Simulation summary

* Ga$_2$InZr$_2$ (P4/mbm): DFT-r2SCAN (remark: metallic, and in good metals electrons carry most of the heat) bulk over shear modulus 1.56, longitudinal sound speed 5.32 km/s, transverse sound speed 3.13 km/s, mean sound speed 3.47 km/s, Debye temperature 384 K, minimum lattice thermal conductivity 0.89 W/(m K)
* InYCa$_2$O (P4/mmm): DFT-r2SCAN (remark: metallic, and in good metals electrons carry most of the heat) bulk over shear modulus 1.24, longitudinal sound speed 5.57 km/s, transverse sound speed 3.47 km/s, mean sound speed 3.82 km/s, Debye temperature 405 K, minimum lattice thermal conductivity 0.88 W/(m K)
* C$_6$H$_{10}$CoO$_6$ (C2/c): r2SCAN+U+rVV10 bulk over shear modulus 2.35, longitudinal sound speed 5.39 km/s, transverse sound speed 2.81 km/s, mean sound speed 3.14 km/s, Debye temperature 456 K, minimum lattice thermal conductivity 1.5 W/(m K)
* MnCrB (C2/m): DFT-r2SCAN (remark: metallic, and in good metals electrons carry most of the heat) bulk over shear modulus 1.02, longitudinal sound speed 7.68 km/s, transverse sound speed 5.01 km/s, mean sound speed 5.49 km/s, Debye temperature 773 K, minimum lattice thermal conductivity 2.2 W/(m K)